DFT results

| formula | symmetry | system | method | remark | result |
|---|---|---|---|---|---|
| rhombohedral TlOsO3 | R-3, no. 148 | - | r²SCAN+rVV10 | - | theoretical E_gap 1.12 eV |
| monoclinic hafnium zirconate | Pc, no. 7 | Al substituting for Hf neighboring W substituting for Hf, ordered alloy structure | PBE0 | some electrons of Al_Hf–W_Hf(-4) may be the host's own; Al_Hf–W_Hf(-4) may not be converged; some electrons of Al_Hf–W_Hf(-5) may be the host's own; Al_Hf–W_Hf(-5) may not be converged | (-4/-5) transition level above the valence band 5.67 eV |
| sphalerite-type cadmium(II) telluride | - | P substituting for Te neighboring a vacant Te site | DFT (r2SCAN) | - | complex binding energy for P_Te^{-1} + Va_Te^{+2} ⇌ (P_Te–Va_Te)^{+1} (> 0 is attractive) 0.61 eV |
| orthorhombic Th2S5 | Pbcn, no. 60 | Se substituting for S, Wyckoff 8d, x = 0.1, y = 0.4, z = 0.15, optimal growth conditions for forming this defect | r²SCAN with HSE06 band edges | further charges may be stable | formation energy E_f of the defect with charge +2 for a Fermi level at the top of the valence band -0.12 eV; formation energy E_f of the defect with charge 0 for a Fermi level at the top of the valence band 0.15 eV; formation energy E_f of the defect with charge -1 for a Fermi level at the top of the valence band 2.77 eV; formation energy E_f of the defect with charge -2 for a Fermi level at the top of the valence band 5.36 eV |
| Cu2MgSnTe4 | P-42m | (001) surface, ending in half a plane of Cu over 2 Te | r²SCAN+rVV10 | - | surface energy γ 0.40 J m⁻² |
| gamma-tungstic oxide | - | vacant O site, 4e position (0.22, 0.04, 0.51), grown under conditions most conducive to this defect | r²SCAN with HSE06 band edges | further charges may be stable | defect formation energy with EF halfway between the VBM and CBM -1.22 eV |
| Ti8GeSi7 | P-1 | (1-11) surface, ending in GeSi3 over 4 Ti | DFT (r2SCAN) | - | outward relaxation of surface Si atoms relative to the slab center 0.12 Å; outward relaxation of surface Ge atoms relative to the slab center 0.20 Å |
| SrZn(CO3)2 | R-3 | (10-14) surface, ending in O over O and C | DFT (r2SCAN) | - | outward relaxation of surface O atoms relative to the slab center -0.32 Å |